According to r2SCAN, Ba₂CoSbO₆ (space group Fm-3m, cubic) (remark: not the ground state) has a spin polarization around the Fermi energy of -99.99 % and a max. atomic spin moment ms of 3.009 Bohr magnetons.
At the HSE06 level, Zr₃V₃C₅N (space group P4/mmm, tetragonal) (remark: doubtful) shows a spin polarization around the Fermi energy of 44.07 %.
According to PBEsol, Mn₃GaN (space group Pm-3m, cubic) has a spin polarization around the Fermi energy of -29.05 % and a max. atomic spin moment ms of 0.897 Bohr magnetons. In the lab, it shows an ordered moment of 2.34 μB (cubic, for Mn, 4.2 K).
According to PBEsol, CaZrCo₂ (space group P4/mmm, tetragonal) has a spin polarization around the Fermi energy of 6.93 % and a max. atomic spin moment ms of 0.292 Bohr magnetons.
At the rVV10 level, Fe₂Ga₂S₅ (space group P-3m1, trigonal) (remark: not the ground state) shows a spin polarization around the Fermi energy of -63.04 % and a max. atomic spin moment ms of 3.201 Bohr magnetons.
According to AM05, Au₂CrO₂ (space group P-3m1, trigonal) (+1% biaxial strain parallel to (0001)) has a spin polarization around the Fermi energy of 87.42 % and a max. atomic spin moment ms of 2.209 Bohr magnetons.
At the SCAN level, Mn2CoSn (space group F-43m) (+2% biaxial strain in the (111) plane) (remark: doubtful: the run may have ended in a false, metastable or unconverged electronic or spin state) shows a spin polarization around the Fermi energy of 60.67 % and a max. atomic spin moment ms of 3.834 Bohr magnetons.
At the HSEsol level, MnNbAl (space group P63/mmc) shows a spin polarization around the Fermi energy of 16.35 %, a shear modulus (VRH average) of 75.40 GPa, a Young's modulus (Voigt–Reuss–Hill average) of 187.2 GPa, a C11 of 260.4 GPa, a C12 of 73.42 GPa and a C13 of 54.38 GPa.
According to PBEsol, Ba₂CuAuO₄ (space group P4/mmm, tetragonal) (-1% biaxial strain parallel to (100)) has a spin polarization around the Fermi energy of -24.30 %, a max. atomic spin moment ms of 0.135 Bohr magnetons, an E_strain of 1.534 meV/atom and a half-trace of the in-plane stress tensor (compression negative) of -1.479 GPa.
According to PBEsol, Ni2AuCu (space group C2/m) has a spin polarization around the Fermi energy of -38.22 %, a largest normal-mode wavenumber at the simulation cell's Brillouin-zone center of 254.8 cm⁻¹ and a max. atomic spin moment ms of 0.390 Bohr magnetons.
According to PBEsol, Pt₇Ni (space group Fm-3m, cubic) has a spin polarization around the Fermi energy of -25.79 %, a shear modulus (VRH average) of 86.11 GPa, a Young's modulus (Voigt–Reuss–Hill average) of 234.2 GPa, a C11 of 367.0 GPa, a C12 of 234.0 GPa and a C44 of 102.4 GPa.
According to HSE06, ErFe₂Si₂ (space group I4/mmm, tetragonal) (-1% biaxial strain parallel to (001)) has a spin polarization around the Fermi energy of 6.62 % and a max. atomic spin moment ms of 2.989 Bohr magnetons.
According to r2SCAN, ZrCrAu₈ (space group P4/m, tetragonal) (remark: doubtful) has a spin polarization around the Fermi energy of 31.79 %.
At the rVV10 level, TaMoS₃Te (space group P3m1, trigonal) (-1% biaxial strain parallel to (0001)) shows a spin polarization around the Fermi energy of -26.02 %, a max. atomic spin moment ms of 0.283 Bohr magnetons, an E_strain of 2.359 meV/atom and a half-trace of the in-plane stress tensor (compression negative) of -1.496 GPa.
At the r2SCAN+rVV10 level, V₆CuAu (space group Pm-3, cubic) shows a spin polarization around the Fermi energy of 32.42 % and a max. atomic spin moment ms of 0.358 Bohr magnetons.
At the HSEsol level, PdV (space group Pm-3m, cubic) (remark: doubtful) shows a spin polarization around the Fermi energy of 42.87 %.
According to r2SCAN, ordered Sc₂Hf₀.₅Ti₀.₅In₃ (space group I4/mmm, tetragonal) (+2.25% biaxial strain parallel to (001)) has a spin polarization around the Fermi energy of 20.95 % and a max. atomic spin moment ms of 0.939 Bohr magnetons.
At the PBEsol level, LiNi (space group R-3m, rhombohedral) (lattice parameters set to MgNi values) shows a spin polarization around the Fermi energy of -33.29 %, a max. atomic spin moment ms of 0.141 Bohr magnetons, a direction-averaged ωp of 3.615 eV, a free-carrier plasma energy in the ab plane of 4.374 eV, a free-carrier plasma energy in the c direction of 0.966 eV and an orientation-averaged ρλ product of 15.38 10⁻¹⁶ Ω m².
According to HSE06, Ti₂Cu₃Ga (space group P4/mmm, tetragonal) has a spin polarization around the Fermi energy of 21.21 % and a max. atomic spin moment ms of 0.733 Bohr magnetons.
According to LDA, Hf₃VCN₃ (space group Pmmm, orthorhombic) (lattice parameters set to Hf₃TiCN₃ values) has a spin polarization around the Fermi energy of 27.74 %.
According to r2SCAN+rVV10, Ni₇Cu (space group Fm-3m, cubic) (lattice parameters set to Pd₇Cu values) has a spin polarization around the Fermi energy of -75.83 % and a max. atomic spin moment ms of 0.897 Bohr magnetons.
According to LAK, CrPb₂ (space group P6₄22, hexagonal) has a spin polarization around the Fermi energy of 6.40 % and a max. atomic spin moment ms of 4.103 Bohr magnetons.
At the MGGAC level, Sr2CoAuP2 (space group P-6m2) (remark: doubtful) shows a spin polarization around the Fermi energy of -77.78 % and a max. atomic spin moment ms of 1.697 Bohr magnetons.
At the HSE06 level, Sr₂Co₂GaGe (space group P4mm, tetragonal) (lattice parameters set to Sr₂Ir₂GaGe values) shows a spin polarization around the Fermi energy of 0.30 % and a max. atomic spin moment ms of 1.815 Bohr magnetons.
According to optB88-vdW, Y₂MoO₂ (space group I4/mmm, tetragonal) (remark: not the ground state; doubtful) has a spin polarization around the Fermi energy of -60.58 %.
According to r2SCAN, LaTi₂InC (space group P4/mmm, tetragonal) (lattice parameters set to LaTi₂AlC values) has a spin polarization around the Fermi energy of 30.99 % and a max. atomic spin moment ms of 0.543 Bohr magnetons.
At the r2SCAN level, EuSrSb2As2 (space group Pm) (remark: doubtful) shows a spin polarization around the Fermi energy of 62.73 %.